{"compound": "perovskite-phase SrZrO3 with 2 gadolinium substituted for strontium and 1 strontium vacancy for every 8 formula units", "system": "lowest arrangement found, stress-free, space group Pm, pseudocubic axes a ≤ b ≤ c", "method": "PBEsol on r2SCAN+rVV10 geometries", "remark": "not checked against measurements", "mean Born effective charge of Sr along a [e]": 2.43, "mean Born effective charge of Sr along b [e]": 2.46, "mean Born effective charge of Sr along c [e]": 2.55, "mean Born effective charge of Gd along a [e]": 3.95, "mean Born effective charge of Gd along b [e]": 3.63, "mean Born effective charge of Gd along c [e]": 3.74}
{"compound": "Ruddlesden-Popper-type Sr4Ti3O10 with barium substituting for 1 of the strontium atoms in 2 formula units", "system": "stress-free, space group Amm2, the ideal Ruddlesden-Popper cell's axes a ≤ b", "method": "PBEsol on r2SCAN+rVV10 geometries", "remark": "not checked against measurements", "mean Born effective charge of Sr along a [e]": 2.46, "mean Born effective charge of Sr along b [e]": 2.46, "mean Born effective charge of Sr along c [e]": 2.73, "mean Born effective charge of Ba along a [e]": 2.78, "mean Born effective charge of Ba along b [e]": 2.78, "mean Born effective charge of Ba along c [e]": 2.40}